compound, symmetry, functional, lowest optical phonon frequency at Γ (imaginary shown as negative) [cm⁻¹]
LaBiO2Te, I4mm, PBEsol, 54.21